Simulation summary

According to B3LYP-D4/C-PCM, the aqueous cleavage of the Hf-O bond of Hf(OH)3-OY(OH)2(H2O) (a cluster model of doped or mixed HfO2) by F⁻ (explicit solvation by 3 further H2O, 1 mol dm⁻³ etchant, mechanism in which the metal first coordinates the new ligand) (remark: this method missed its lab check; the metal has fewer neighbors than in many solids, so may react far more easily than its film; the metal may hold too few waters; ωB97M-V's barriers on metals are below measured ones; forms with a further bridge, which can be much lower, were left out) has a Gibbs energy change at 25 °C on going from the structure at the foot of the ωB97M-V barrier to the one at its top of 37.5 kJ mol⁻¹.
According to ωB97X-D3(BJ), the homogeneous gas-phase protolytic reaction between Nb(OH)2F3 and H2O producing Nb(OH)3F2 and HF has a Nb–F interatomic distance for the bond that reacts in the first reactant of 1.90 Å, a Mayer bond index for the Nb-F bond that reacts in the first reactant of 0.86, a Hirshfeld charge of Nb in the first reactant of 1.10 e, an internuclear distance of the reacting H–O bond in the second reactant of 0.96 Å and a Mayer bond order (MBO) of the reactive H–O bond in the second reactant of 1.00.
According to r2SCAN+rVV10, the reaction O-Sn(NMe2)3* + H2O2 → O-Sn(NMe2)2(OOH)* + HNMe2 (co-reactant's ligand exchange; following O-H* + Sn(NMe2)4 → O-Sn(NMe2)3* + HNMe2; the grafted Sn is bonded to one O of the surface) on α-cristobalite SiO2(101) with 4.9 single silanols per nm² (1.63 nm² cell) has a saddle-point distance R(Sn···O) of the bond formed in the reaction of 2.33 Å, a saddle-point distance R(H···O) of the bond formed in the reaction of 1.48 Å, a saddle-point distance R(H···N) of the bond formed in the reaction of 1.32 Å, a transition-state O-H bond length, shorter of the two bonds broken of 1.04 Å, a transition-state O-H bond length, longer of the two bonds broken of 1.17 Å and a saddle-point distance R(Sn···N) of the bond broken in the reaction of 2.12 Å.
At the r²SCAN level, a Ga vacancy near the interface of Al2O3 on As-terminated In0.5Ga0.5As(001) (8.4 Å into the In0.5Ga0.5As from interface 2, the lower As-terminated (001) face of In0.5Ga0.5As against Al2O3, at a site bonded to 4 As) (remark: one site in one model; a metastable level in HSE06; the same calculation in HSE06 missed its lab check) shows a (-1/-2) charge transition level above the VBM of In0.5Ga0.5As of 0.02 eV.
At the rev-vdW-DF2 level, Co(Me-amd)2 adsorbed on Co/Si-terminated CoSi(100) precovered with 6.4 Cl per nm² (1.56 nm² cell, Me-amd: N,N'-dimethylacetamidinate) shows a net charge of the adsorbed species by Bader analysis of -0.59 e.
At the transition-state theory with Eckart tunneling on ωB97M-V//ωB97X-D3(BJ) level, the homogeneous gas-phase protolytic reaction between TaI5 and HBr producing TaBrI4 and HI (remark: this method missed its lab check on rates) shows a log10 of the per-collision reaction probability at 100 °C in the high-pressure limit of -6.5, a log10 of the per-collision reaction probability at 200 °C in the high-pressure limit of -6.0, a log10 of the per-collision reaction probability at 300 °C in the high-pressure limit of -5.6 and a log10 of the per-collision reaction probability at 400 °C in the high-pressure limit of -5.3.
At the PBEsol on r2SCAN geometries level, Ge on Ta's site in amorphous Ta75Si25 (mean over sites) (remark: not checked against measurements; a learned potential made the glass) shows a substitution energy relative to bulk Ge and bulk Ta of 0.20 eV.
According to a mean-field microkinetic model on rev-vdW-DF2 (worse than guessing on published processes), thermal ALD of HfN on Hf/N-terminated HfN(100) from HfCpCl3, then NH3, then H2 (doses: 10 Pa for 2 s then 100 Pa for 10 s then 100 Pa for 10 s, with 5 s purges) (remark: this model missed its lab check; the model lacks some of a nitride's states, so a lack of growth may be false; growth from the precursor alone may be false; the model has no sink for the precursor's carbon, so any that stays limits growth; no growth of HfN, with solid C favoured; that may be false, as this functional puts deposition too far uphill) has a net Hf gain per ALD cycle at a substrate temperature of 400 °C of 0.019 atoms/nm² and a net N gain per ALD cycle at a substrate temperature of 400 °C of 0.025 atoms/nm².
At the optB88-vdW//rev-vdW-DF2 level, Ni(CH2CHCH2)2(ad) → Ni(CH2CHCH2)(CH2CHCH)(ad) + H(ad) on Ni/Si-terminated NiSi(111) precovered with 5.2 × 10¹⁴ Cl atoms/cm² (supercell area of 1.16 nm²) (remark: the same calculation in rev-vdW-DF2 missed its lab check on clean surfaces' barriers; the barrier may be too high, as the path starts above the reactants' lowest state; the layer rearranges into a higher form than its reference, and a lower one may exist; the search may have missed a lower arrangement of the layer) shows an ETS relative to the gas-phase reactant of -0.43 eV.
According to HSE06, a Hg_Si center in beta-Si3N4 (P63/m) (charge -3, spin 1/2, about Cs symmetry, nucleus: N with 2 Si at 1.64 Å and 1 Hg at 2.42 Å, 2.42 Å from the atom with the most spin, mean of 2 alike) (remark: this charge is never the stable one) has an isotropic hyperfine parameter A_iso of ¹⁴N of 4.60 MHz, a ¹⁴N anisotropic hyperfine constant b (A∥ = a + 2b) of 1.89 MHz, a quadrupolar coupling constant CQ for nitrogen-14 of -1.66 MHz, an EFG asymmetry parameter η of 0.45, a local spin population from Voronoi analysis of 0.035 electrons and a PAW-sphere s spin population of the atom of 0.002 electrons.
At the rev-vdW-DF2 level, an ordered monolayer of the thiol C8H18S (R-SH → RS* + ½ H2, R = octyl) on pristine RuAl(110) (3.19 × 10¹⁴ molecules/cm², 2 per cell) (remark: this kind of calculation missed its lab check; r2SCAN+rVV10's magnetism here may be an artefact; such changes were mostly too negative) shows a change in work function after coating (Δφ) of -1.04 eV.
At the HSE06 (relaxed in HSE06) level, self-trapped holes (a peroxide at charge +2) in amorphous In-Ga-Zn oxide (In:Ga:Zn = 1:1:4) (remark: a learned potential made the glass; not checked against measurements, and a related check on crystals missed) shows a standard deviation over sites at the top of the valence band of the effective correlation energy U of 0.33 eV.
According to r²SCAN, the P_Te–Cl_Te complex in zincblende ZnTe (charge 0, Cs symmetry, atom: the defect's P, with 4 Zn as neighbours) has an Einstein frequency along the stiffest axis (all other atoms fixed) of 335 1/cm, a second-highest vibrational wavenumber from the single-atom partial Hessian (all other atoms frozen) of 315 1/cm and an Einstein-oscillator wavenumber ν̃_E for one atom vibrating along its axis of smallest force constant in an otherwise rigid lattice of 287 1/cm.
According to r2SCAN+rVV10, the reaction O2 → O* + O* (dissociative adsorption) on adsorbate-free Pt(111) (1.07 nm² supercell) (remark: not checked against measurements; its electronic state is in doubt) has a reactant adsorption energy (negative if bound) of -0.77 eV, a reaction energy relative to the separated reactants of -0.85 eV and a reaction energy relative to the separated reactants, product at the best site found of -2.54 eV.
At the rev-vdW-DF2 level, an ordered monolayer of the alcohol C18H38O (R-OH → RO* + ½ H2, R = octadecyl) on bare Co(0001) substrate (3.81 × 10¹⁴ molecules/cm², 1 per cell) (remark: not checked against measurements; uncertain by about 0.2 μB) shows an adsorption-induced change in the spin magnetic moment of the ferromagnetic slab of 0.1 μB per molecule.
According to r²SCAN, polar orthorhombic (Pca21) Hf0.5Zr0.5O2 with Ca on 6.25% of the cation sites and compensating vacancies on 3.12% of the O sites ((001) layer, -2% biaxial strain, one quasi-random Hf15Zr15Ca2O62 structure, lowest polarization-inversion path found with no constraint on the path, 32 formula units) (remark: not checked against measurements; the path passes a structure below both polar states) has a ferroelectric switching energy barrier of 18.2 meV per formula unit.